Calculated properties

Task: estimate the r²SCAN result for tetragonal Be2OS in I-42d, #122.
Answer: heat of formation -1.86 eV per atom

Task: estimate the DFT-LDA result for orthorhombic Ni3In2Sb in Immm, #71.
Answer: heat of formation -0.23 eV per atom

Q: What does rev-vdW-DF2 give for monoclinic CsIrAs2Se6 in C2/m, #12?
A: The heat of formation is -0.20 eV per atom.

Q: What does r²SCAN give for cubic Ca4Sb3 in I-43d, #220?
A: The heat of formation is -1.18 eV per atom.

Q: What does r²SCAN give for Ru3Sb in P63/mmc?
A: The heat of formation is 0.23 eV per atom.

In the lab, Ni3Sb (δ, Pmmn) shows a formation enthalpy of -75.3 kJ/mol.
Task: estimate the r²SCAN result for tetragonal Ni3Sb in I4/mmm, #139.
Answer: heat of formation -0.11 eV per atom

Q: What does r²SCAN give for hexagonal CsTh2Te3 in P6_3/mmc, #194?
A: The heat of formation is -1.38 eV per atom.

Q: What does r²SCAN give for LiScGeO4 in P4122?
A: The heat of formation is -2.67 eV per atom.

Task: estimate the r²SCAN result for cubic CoPt7 in Fm-3m, #225.
Answer: heat of formation -0.08 eV per atom

Q: What does r2SCAN+rVV10 give for tetragonal CuAu2TaTe4 in P-42m, #111?
A: The heat of formation is -0.23 eV per atom.

Task: estimate the HSE result for orthorhombic ZnGa(PO4)F2 in Pna2_1, #33.
Answer: heat of formation -2.28 eV per atom

Q: What does r²SCAN give for cubic ScHf8Zr12Nb6N27 in Fm-3m, #225?
A: The heat of formation is -1.76 eV per atom.